Q: What does harmonic transition-state theory on optB88-vdW//rev-vdW-DF2 give for the reaction cyclo[CCHCHCHCH]* → CHCHCHCHC* on Si-terminated HfSi(210) (axes b < c < a) (remark: the same calculation in rev-vdW-DF2 missed its lab check on barriers; a much lower path may exist)?
A: The log10 of the rate constant of the forward reaction in s⁻¹ at 200 °C is -5.3, the log10 of the rate constant of the forward reaction in s⁻¹ at 300 °C is -2.0, the log10 of the rate constant of the forward reaction in s⁻¹ at 400 °C is 0.3 and the log10 kb(300 °C) in s⁻¹, backward reaction is 0.0.

Task: estimate the hybrid DFT (HSE06) result for B at an interstitial site (Bᵢ) in ordered Ga₀.₈₇₅Al₀.₁₂₅As in #216 (ordered alloy, chemical potentials referenced to the elemental phases) (remark: a lower state may be missing; not checked against measurements).
Answer: formation energy (EF = Eg/2) 4.05 eV, ground-state defect charge for EF − EV = Eg/2 1 e, formation energy (charge +1, Fermi level at VBM) 3.31 eV and formation energy (charge -1, Fermi level at VBM) 5.59 eV

Task: estimate the RPBE//rev-vdW-DF2 result for Al(C₂H₅)Cl* dissociation to Al(C₂H₅)* + Cl* on the RuAl(110) surface exposing both Al and Ru (remark: the top lies below the separated reactants or products).
Answer: intrinsic activation energy of the surface step, from the adsorbed reactant -0.03 eV

Task: estimate the HSE06 ΔSCF on r²SCAN geometries result for a hydroxyl's O at interstitial H (charge +1) in InGaZnO₄ quenched into the amorphous state at 270 K ps⁻¹ (remark: a learned potential made the glass; without the cell's charged background, about 0.2 eV higher per unit of positive charge; some sites include a lasting rearrangement of the glass).
Answer: mean core-level binding-energy shift ΔEB of O 1s (6 sites bonded to 1 In and 2 Zn, zero at the O average of the defect-free film) 1.50 eV

Task: estimate the PBEsol ΔSCF on r²SCAN+rVV10 geometries result for a surface Hf atom (bonded to 4 O, and to O and F of the adsorbate; 0.8 Å below the adsorbate-free surface's top heavy atom) beside intact adsorbed hexafluoroacetylacetone (enol) on clean m-HfO₂(001) (at a coverage of 0.95/nm²) (remark: its lab check passed, but had no case like this; the surface is metastable, as it has a lower form; its calibration, in a metal, may not carry over; at best metastable, as a reacted form is lower; a bond of the surface opens; less sure for a transition metal in a compound).
Answer: BE(Hf 4f7/2) relative to E_vac of the surface prior to adsorption (single-line experimental calibration) 22.07 eV

Q: What does r²SCAN+rVV10//rev-vdW-DF2 give for CH₃N* → CH₂N* + H* on Al/Cu-terminated η2-CuAl(001) (axes b < c < a) (remark: not checked against measurements)?
A: The reaction energy at infinite separation of the adsorbed species is 0.25 eV.

Task: estimate the LC-ωPBE-D3(BJ)/SMD//B3LYP-D4 result for the cleavage of the Si–N bond in the silicon nitride model cluster SiH(OH)₂-NHSiH₃ by aqueous HF₂⁻ in the presence of NH₄⁺ (microsolvated by 3 additional H2O, c(preassociated etchant) = 1 mol/L, associative path) (remark: this method missed its lab check; the change with temperature is unreliable; ωB97M-V's Si-N barriers are far below those from measured etch rates).
Answer: base-10 logarithm of the per-bond Eyring rate in s⁻¹ at 80 °C and a pre-associated etchant concentration of 1 mol L⁻¹ 4.2

Task: estimate the rev-vdW-DF2 result for H elimination from adsorbed Ru(C₆H₆)(chd), giving Ru(cyclo[CCHCHCHCHCH])(chd)* and H*, on Ru(0001) at a CN precoverage of 2.5 nm⁻² (1.59 nm² cell, chd: 1,3-cyclohexadiene) (remark: this method missed its lab check on clean surfaces' barriers; an adsorbate's ring lies on the surface, and has nearly left its metal).
Answer: reverse activation energy relative to the separately adsorbed products 3.59 eV